DFT results

Task: estimate the HSE06 result for a neutral In-on-Sc antisite in YSc2InN4 (Cmmm) (32-atom cell).
Answer: theoretical largest Eg near the Fermi energy 1.995 eV and theoretical gap between the highest occupied and lowest unoccupied levels 1.995 eV

Task: estimate the PBEsol result for the neutral selenium vacancy (site 5 of 6) in Cd7ZnS2Se6 (Pm) (32-atom cell).
Answer: theoretical largest Eg near the Fermi energy 0.923 eV and theoretical gap between the highest occupied and lowest unoccupied levels 0.923 eV